Computed values

Calculations on P-3m1 AgScSe2(0001) on I-42d CuAlSe2(101) with r2SCAN+rVV10 yield a W_sep of 0.774 J m-2, a minimum atom–atom distance between film and substrate of 2.33 Å and an interface dipole (ID) of -0.730 eV. With r2SCAN+rVV10 with HSE06 band edges, we obtain for lead fluoride (111) on top of barium molybdate (101) an Ev(PbF₂) - Ev(BaMoO₄) of 0.265 eV and an Ec(PbF₂) - Ec(BaMoO₄) of 0.169 eV. With HSE06, we obtain for ordered In₀.₅Al₀.₅N [Pna2₁] a min[E_CB2(k) − E_CB1(k)] for k near the CBM (HSE06, up to 5 eV) of 2.62 eV. Calculations on rock-salt TiC [Fm-3m] with r²SCAN yield a formation energy per atom of -0.98 eV/atom. In the lab, it shows a formation enthalpy of -184.5 kJ/mol (298 K). With r2SCAN+rVV10 with HSE06 band edges, we obtain for monolayer InSe on Cr(100) (remark: the sheet didn't stay whole; this method failed a lab check: a barrier's change between two contacts, against spectra) an electron injection barrier of 1.12 eV and a hole injection barrier of 1.29 eV. With r2SCAN+rVV10 with HSE06 band edges, we obtain for barium hexafluorosilicate (11-20) on top of RuAl₂ (001) an Ev(BaSiF₆) - Ev(RuAl₂) of -6.61 eV and an Ec(BaSiF₆) - Ec(RuAl₂) of 3.11 eV. With r2SCAN+rVV10, we obtain for BN on ZrSe3 a binding energy Eb of 15.7 meV/Å², an interfacial distance of 3.51 Å and an interfacial dipole shift of -0.111 eV. With r2SCAN+rVV10, we obtain for niobium diselenide (0001)/cubic tantalum nitride (100) a W_sep of 1.97 J m-2, a minimum atom–atom distance between film and substrate of 2.67 Å and a work function of NbSe₂ minus that of TaN of 2.87 eV.